Computed values

## Ga₄NAs₂Sb (I-42m, #121)
GLLB-SC results
remark: doubtful
hole mass (harmonic mean over directions): 0.123 m_e

## RbNaAsH (P3m1)
PBEsol results
hole mass (harmonic mean over directions): 1.024 m_e
shear modulus (Hill average): 9.66 GPa
Young's modulus (Hill average): 24.13 GPa
elastic constant C11: 40.32 GPa
elastic constant C12: 14.41 GPa

## BaLa₂S₄ (barium lanthanum sulfide) (Fd-3m, #227)
r2SCAN+D4 results
hole mass (harmonic mean over directions): 1.047 m_e

## Mg₃Zn₂S₃Se₂ (Cm, #8)
BLYP results
remark: doubtful
hole mass (harmonic mean over directions): 0.540 m_e